Computed values

r2SCAN+rVV10 run on Na-Y co-doped wurtzite ZnO with 16.7% Na and 16.7% Y on the cation sites, zero stress, single Zn32Na8Y8O48 SQS, monodomain state (remark: this method missed its lab check; uncertain, as one strain is very soft; functionals disagree widely) finished: piezoelectric constant d33 = 24.5 pm/V
HSE06 run on Pca2₁ HfO2 with 6.25% Sc on cation sites and 3.12% H on anion sites, zero stress, single Hf30Sc2O62H2 SQS, single domain, axis 1 ∥ long axis, axis 3 ∥ P (fluorite reference) (remark: not checked against measurements) finished: piezoelectric constant d33 = -1.4 pm/V, piezoelectric constant d31 = -3.7 pm/V, piezoelectric constant d32 = -1.6 pm/V, piezoelectric constant d15 = -3.4 pm/V, piezoelectric constant d24 = 4.8 pm/V, piezoelectric constant d33,f of a clamped film (along c) = -2.83 pm/V
LDA run on polar orthorhombic (Pca21) HfO2 with Li on 6.25% of the cation sites and compensating vacancies on 4.69% of the O sites, zero stress, single Hf30Li2O61 SQS, single domain, axis 1 ∥ long axis, axis 3 ∥ P (fluorite reference) (remark: not checked against measurements; uncertain, as one strain is very soft) finished: piezoelectric constant d33 = -0.8 pm/V, piezoelectric constant d31 = 4.1 pm/V, piezoelectric constant d32 = -3.7 pm/V, piezoelectric constant d15 = 3.6 pm/V, piezoelectric constant d24 = 12.6 pm/V
r2SCAN+rVV10 run on w-ZnO with 8.33% S on the anion sublattice, monodomain state, Zn48O44S4 cell at its equilibrium lattice parameters (remark: this method missed its lab check) finished: piezoelectric constant d33 = 11.7 pm/V, piezoelectric constant d31 = -5.9 pm/V, piezoelectric constant d15 = -13.9 pm/V, piezoelectric constant d33,f of a clamped film (along c) = 5.75 pm/V
PBEsol run on wurtzite-structure ZnO with 12.5% cation-site occupancy by gallium and 6.25% charge-compensating metal-site vacancies, zero stress, single Zn39Ga6O48 SQS, monodomain state (remark: the same calculation in r2SCAN+rVV10 missed its lab check) finished: piezoelectric constant d33 = 13.0 pm/V, piezoelectric constant d31 = -5.8 pm/V, piezoelectric constant d15 = -12.1 pm/V, piezoelectric constant d33,f of a clamped film (along c) = 7.28 pm/V
PBEsol run on Ca-doped wurtzite Zn0.67Mg0.33O with Ca on 16.7% of cation sites, zero stress, single Zn24Mg16Ca8O48 SQS, monodomain state (remark: the same calculation in r2SCAN+rVV10 missed its lab check) finished: piezoelectric constant d33 = 33.4 pm/V, piezoelectric constant d31 = -13.7 pm/V, piezoelectric constant d15 = -10.5 pm/V, piezoelectric constant d33,f of a clamped film (along c) = 13.17 pm/V
PBEsol run on w-ZnO with Li at 4.17% of the metal sites and charge-balancing vacancies at 2.08% of the O sites, zero stress, single Zn46Li2O47 SQS, monodomain state (remark: the same calculation in r2SCAN+rVV10 missed its lab check) finished: piezoelectric constant d33 = 12.5 pm/V, piezoelectric constant d31 = -6.2 pm/V, piezoelectric constant d15 = -14.1 pm/V, piezoelectric constant d33,f of a clamped film (along c) = 6.14 pm/V
r2SCAN run on polar orthorhombic (Pca21) ZrO2 with Zn on 6.25% of the cation sites and W on 6.25% of the cation sites, stress-free, one quasi-random Zr28Zn2W2O64 cell, single domain, axis 1 the long one and 3 along the polarization as counted from fluorite (remark: not checked against measurements) finished: piezoelectric constant d33 = -2.4 pm/V, piezoelectric constant d31 = -11.1 pm/V, piezoelectric constant d32 = -3.3 pm/V, piezoelectric constant d15 = -6.9 pm/V, piezoelectric constant d24 = 9.3 pm/V, piezoelectric constant d33,f of a clamped film (along c) = -5.58 pm/V
HSE06 run on Pca2₁ Hf0.5Zr0.5O2 with 6.25% La on cation sites and 3.12% H on anion sites, zero stress, single Hf15Zr15La2O62H2 SQS, single domain, axis 1 ∥ long axis, axis 3 ∥ P (fluorite reference) (remark: not checked against measurements) finished: piezoelectric constant d33 = -1.9 pm/V, piezoelectric constant d31 = -4.5 pm/V, piezoelectric constant d32 = -1.9 pm/V, piezoelectric constant d15 = -4.4 pm/V, piezoelectric constant d24 = 5.5 pm/V, piezoelectric constant d33,f of a clamped film (along c) = -3.65 pm/V
HSE06 run on polar orthorhombic (Pca21) Hf0.5Zr0.5O2 with Ba on 6.25% of the cation sites and Nb on 12.5% of the cation sites, zero stress, single Hf13Zr13Nb4Ba2O64 SQS, single domain, axis 1 ∥ long axis, axis 3 ∥ P (fluorite reference) (remark: not checked against measurements) finished: piezoelectric constant d33 = -3.7 pm/V, piezoelectric constant d31 = -14.7 pm/V, piezoelectric constant d32 = -3.9 pm/V, piezoelectric constant d15 = -9.0 pm/V, piezoelectric constant d24 = 4.5 pm/V, piezoelectric constant d33,f of a clamped film (along c) = -6.90 pm/V
r2SCAN+rVV10 run on Pca2₁ HfO2 with 12.5% Y on cation sites and compensating vacancies on 3.12% of O sites, dopants filling adjacent cation planes perpendicular to the b axis in turn, zero stress, Hf28Y4O62 supercell, single domain, axis 1 ∥ long axis, axis 3 ∥ P (fluorite reference) (remark: not checked against measurements) finished: piezoelectric constant d33 = -1.7 pm/V, piezoelectric constant d31 = -1.3 pm/V, piezoelectric constant d32 = -2.2 pm/V, piezoelectric constant d15 = 0.1 pm/V, piezoelectric constant d24 = 6.6 pm/V, piezoelectric constant d33,f of a clamped film (along c) = -2.77 pm/V
r2SCAN run on Mg-doped wurtzite ZnS with Mg on 25% of cation sites, zero stress, single Zn36Mg12S48 SQS, monodomain state (remark: not checked against measurements) finished: piezoelectric constant d33 = 3.6 pm/V, piezoelectric constant d31 = -2.0 pm/V, piezoelectric constant d15 = -5.3 pm/V, piezoelectric constant d33,f of a clamped film (along c) = 2.22 pm/V